Simulation summary

An O atom (bonded to 1 In and 2 Ga; 3.40 Å from the defect) at an O vacancy with one H 3.7 Å away (charge -1; as H on metal; the missing O was bonded to 1 Ga and 3 Zn; the metals nearest to the vacant site are Ga at 1.3 Å, Ga at 1.7 Å, Zn at 2.3 Å, Zn at 3.3 Å and Zn at 3.4 Å) in amorphous phase of In-Ga-Zn-O with 1:3:6 cation stoichiometry was studied in LAK on r²SCAN geometries (remark: such values missed their lab check; a learned potential made the glass; metals trap two of the electrons, and in HSE06 such forms are almost never as stable as charge +1), where its ¹⁷O quadrupolar coupling constant C_Q equals 4.76 MHz.